DFT results

## Ag2CuSn(010) (Pm), 20.6 Å film
r2SCAN meta-GGA results
remark: doubtful: it includes the strain energy of another functional's geometry
surface energy: 0.67 J/m2

## NiPt(11-20) (P-6m2), 9.4 Å film
DFT (PBEsol) results
net magnetization: 0.53 μ_B/atom

## zinc-blende InAs (F-43m)
optB88-vdW results
bulk modulus B: 48 GPa
observed: bulk modulus 58 GPa (300 K)

## Pt3PdSi4 (Pm)
DFT (PBE) results
unit-cell parameter a: 5.661 Å
b: 3.586 Å
lattice constant c: 6.031 Å

## Cu2LiP2 (I4/mmm), Cu_P^{0} center, 25-atom cell
DFT (PBE) results
average DOS within approximately ±0.4 eV of the Fermi level: 0.266 states/eV per atom

## Sb2Se2Te (R3m), V_Sb^{0} center (next to 3 Se and 3 Te), 35-atom cell, from the pure elements
optB88-vdW results
formation enthalpy: 1.98 eV

## As8MoNbTaW (Cm)
DFT-LDA results
average DOS within approximately ±0.4 eV of the Fermi level: 0.340 states/eV per atom

## InN6Sc5 (C2/m), V_N^{0} center (next to 6 Sc), 24-atom cell
DFT (PBE) results
mean outward displacement of first-shell atoms from the defect site: 0.071 Å
largest host-atom relaxation distance: 0.078 Å